Calculated properties

compound & space group & case & method & remark & result \\
\hline
SiH₂I₂* → SiHI₂* + H* on the Mo/Si-terminated (110) surface of tetragonal MoSi₂ & - & - & optB88-vdW//rev-vdW-DF2 & the same calculation in rev-vdW-DF2 missed its lab check; it probably has a faster way to split & forward activation barrier from the adsorbed reactant 0.48 eV; transition-state level on the energy profile, with the gas-phase reactant as zero -2.22 eV \\
bare C54-TiSi2(001) & - & surface Si atom (bonded to 4 Ti and 2 Si, and to 2 C and Co of the adsorbate; level with the adsorbate-free surface's top heavy atom) beside intact adsorbed dicobalt hexacarbonyl tert-butylacetylene, coverage 0.64 per nm² & RPBE ΔSCF on r2SCAN+rVV10 geometries & its lab check passed, but had no case like this; the thin slab distorts; the surface is metastable, as it has a lower form; partly dissociated, with a bond stretched by over 18% & Si 2p3/2 binding energy (referenced to the Fermi level, calibrated to one measured line) 99.74 eV; binding energy offset of the silicon 2p3/2 photoemission peak from the substrate's own peak 0.66 eV \\
gaseous YH(NEtMe)2⁻ & - & doublet, anion of: bis(ethylmethylamido)hydridoyttrium & ωB97X-D3(BJ) & - & Hirshfeld charge q(Y) 0.12 e; Hirshfeld charge of the monatomic H ligand on the Y center -0.30 e; least positive Hirshfeld charge on one ethylmethylamido ligand -0.41 e; most positive Hirshfeld charge on one ethylmethylamido ligand -0.40 e; Hirshfeld spin density on Y 0.87; Hirshfeld spin on the terminal H bound directly to the central Y 0.01 \\
gaseous MoCl(NCMe)2⁻ & - & singlet, anion of: bis(acetonitrile)chloromolybdenum & B2GP-PLYP-D3(BJ)//ωB97X-D3(BJ) & - & singlet–triplet electronic energy gap (ET − ES) 0.54 eV \\
a-In-Zn-O (cation ratio In:Zn = 1:5) & - & O atom (bonded to 1 In and 3 Zn; 2.91 Å from the defect) at interstitial H (charge -1; as a hydroxyl; nearest metals Zn at 2.4 Å, Zn at 2.5 Å, Zn at 2.7 Å, Zn at 2.8 Å and Zn at 2.8 Å) & DFT (r2SCAN) & not checked against measurements; a learned potential made the glass; it may ionize in a larger cell; metals trap two of the electrons, and in HSE06 such forms are almost never as stable as charge +1; without the cell's charged background, about 0.2 eV higher per unit of positive charge; with the core hole its sign may differ & O 1s binding energy shift without final-state effects, relative to the O average in the defect-free film -0.10 eV; initial-state ΔBE(O 1s) vs. the same atom without the defect -0.07 eV \\
amorphous Nb₂O₅ network & - & reaction Nb-O + H2S → Nb-SH + H-O of one molecule with one Nb-O bond, one typical bond, r = 2.01 Å, θ(Nb–O–Nb) = 141°, nearest neighbors of attacked Nb: 5 O, of leaving O: 2 Nb & r2SCAN+rVV10 & barely checked against measurements; a learned potential made the glass; probably about 0.2 eV too low, to judge by coupled cluster on molecules; the search is unsure in glasses with a metal; the attacked bond doesn't fully break & E(TS) − E(free molecule) − E(empty glass) 0.97 eV \\
H loss from Si₃H₈* to give SiH₃SiH₂SiH₂* and H* on the Si-terminated (101̄2) facet of NbSi₂ already carrying 5.2 I adatoms per nm² & - & surface cell area 1.53 nm² & harmonic transition-state theory on r2SCAN+rVV10//rev-vdW-DF2 & the same calculation in rev-vdW-DF2 missed its lab check on clean surfaces' barriers; the layer rearranges into a higher form than its reference, and a lower one may exist; the surface itself rearranges; no saddle, as the path falls straight to the products & common logarithm of the rate constant of the back reaction in s⁻¹ per site, at 300 °C and unit coverages 6.8 \\
polar orthorhombic (Pca21) HfO2 with La on 6.25% of the cation sites and compensating vacancies on 1.56% of the O sites, with the dopants filling adjacent cation planes in turn, normal to the polar phase's c axis & - & stress-free, Hf30La2O63 cell, single domain, axis 1 the long one and 3 along the polarization as counted from fluorite & DFT (PBEsol) & not checked against measurements & piezoelectric charge coefficient (d33) -2.5 pm/V; piezoelectric charge coefficient (d31) -2.8 pm/V; piezoelectric charge coefficient (d32) -2.2 pm/V; piezoelectric charge coefficient (d15) -2.9 pm/V; piezoelectric charge coefficient (d24) 7.8 pm/V; d33,f (clamped film, along c) -4.10 pm/V \\
(111) face of bare aluminum & - & ordered monolayer of the phosphonic acid C4H11O3P (R-PO(OH)2 → RPO3H* + ½ H2, R = butyl), grafting density 4.15 molecules/nm², 2 per simulation cell & rev-vdW-DF2 & not checked against measurements; a thicker slab binds a little more weakly & average reaction energy per adsorbate (uncoated surface and gas as reference, negative = favourable) -2.77 eV; grafting energy per unit area from the vapour onto the ungrafted surface (negative = favourable) -11.5 eV/nm² \\
AlTiN₂ & I4₁/amd & S at a vacancy trap on the N sublattice, S environment Al_3Ti_3N_2 & DFT (r2SCAN) & - & S Bader charge -1.61 e; Bader atomic volume of sulfur 16.7 Å3 \\
bilayer of GaSe-type Ga2SSe (Se-Ga-Ga-S from the bottom) on HfS2 with its upper layer shifted 5/6 of the cell's long diagonal from AbC CaaC stacking & - & bottom-up site labels, anion sites upper case, layers lattice-matched by strain, AbC AbbA located at 1/3 & r2SCAN+rVV10 & not checked against measurements & energy relative to AbC AbbA stacking 42.52 meV per unit cell; interlayer separation measured between the facing planes of atoms 3.513 angstrom; potential step (top vacuum minus bottom vacuum) -144.4 mV \\
a-In-Ga-O (cation ratio In:Ga = 2:1) & - & In atom (with a share of the trapped electrons; neighbours O at 2.15, 2.26 and 2.31 Å; nearest metal Ga at 2.86 Å; 1.5 Å from the defect) at an O vacancy (charge 0; the missing O was bonded to 1 In and 2 Ga; nearest metals In at 1.5 Å, Ga at 1.9 Å, In at 3.2 Å, Ga at 3.2 Å and Ga at 3.4 Å) & LAK ΔSCF on r2SCAN geometries & not checked against measurements; a learned potential made the glass; includes a lasting rearrangement of the glass & ΔEB(In 3d) with respect to the pristine-film In average -0.13 eV \\
amorphous In-Ga-Zn-O (In:Ga:Zn = 3:1:1) & - & O atom (bonded to 2 In, 1 Ga and 1 Zn; 2.87 Å from the defect) at an O vacancy (charge 0; the missing O was bonded to 1 In and 2 Ga; nearest metals In at 1.5 Å, Ga at 1.6 Å, Ga at 2.4 Å, Zn at 2.7 Å and In at 3.4 Å) & DFT (r2SCAN) & not checked against measurements; a learned potential made the glass; with the core hole its sign may differ & O 1s binding energy shift without final-state effects, relative to the O average in the defect-free film 0.41 eV; initial-state ΔBE(O 1s) vs. the same atom without the defect 0.04 eV \\
clean (101) facet of anatase-phase TiO₂ & - & ordered monolayer of the carboxylic acid C7HF5O2 (R-COOH → RCOO* + H*, R = pentafluorophenyl, H* on a surface anion) & r2SCAN+rVV10 on rev-vdW-DF2 geometries & not checked against measurements; a small difference, which magnifies errors & reaction energy ΔEr per molecule inserted into the monolayer (from 2.07 to 2.58 molecules/nm², negative if downhill) -2.4 eV; reaction energy ΔEr per molecule inserted into the monolayer (from 2.58 to 3.45 molecules/nm², negative if downhill) -1.9 eV \\
bare hexagonal La2O3(0001) & - & band of the Hf-O stretch of O bonded to Hf and three La (mixed with the La-O stretch of O bonded to Hf and three La; Hf-O stretch of O bonded to Hf and two La; one mode per cell) at the reacting site after the step HfCl4 → HfCl3* + Cl*, 1.2 nm² cell & rev-vdW-DF2 & such values missed their lab check in r2SCAN+rVV10; other bonds also changed, which the equation doesn't show; the product may have lower forms & harmonic vibrational wavenumber ν̃ 556 cm⁻¹ \\
amorphous InGaZnO4 (cooled at 3 K/ps) & - & O atom (neighbours Zn at 1.97 Å (which has 3 O), In at 2.16 Å (6 O), In at 2.22 Å (6 O), In at 2.34 Å (4 O); 2.93 Å from the defect) at an O vacancy with one H 4.1 Å away (charge 0; as H on metal; the missing O was bonded to 1 In, 1 Ga and 1 Zn; the metals nearest to the vacant site are In at 2.2 Å, Zn at 2.3 Å, In at 2.5 Å, Zn at 2.5 Å and Zn at 3.2 Å) & DFT (r2SCAN) & not checked against measurements; a learned potential made the glass; the structure isn't a minimum in HSE06; it may ionize in a larger cell; this form is never the stable one in HSE06 & ¹⁷O isotropic hfcc -79.0 MHz; smallest-magnitude principal value of the ¹⁷O hyperfine tensor -73.0 MHz; intermediate-magnitude principal component of the oxygen-17 hyperfine interaction -73.0 MHz; principal ¹⁷O HFCC (largest in magnitude) -91.0 MHz \\